formula & functional & remark & result \\
\hline
P63/mmc AuSn(10-11) on Pn-3m SiC2N4(100) & r2SCAN+rVV10 with HSE06 band edges & this method failed a lab check: a barrier's change between two metals on one substrate & Schottky barrier to the conduction band 3.65 eV; Schottky barrier to the valence band 1.91 eV \\
fcc Cu(111)/monoclinic As2S3(010) stack & r2SCAN+rVV10 with HSE06 band edges & this method failed a lab check: a barrier's change between two metals on one substrate & Schottky barrier to the conduction band 1.27 eV; Schottky barrier to the valence band 1.44 eV \\
Co(0001) on SnO2(110) (rutile structure) & r2SCAN+rVV10 with HSE06 band edges & - & Schottky barrier to the conduction band -0.209 eV \\
cubic LaZn(110)/cubic C(110) stack & r2SCAN+rVV10 with HSE06 band edges & this method failed a lab check: a barrier's change between two metals on one substrate & Schottky barrier to the conduction band 4.18 eV; Schottky barrier to the valence band 1.13 eV \\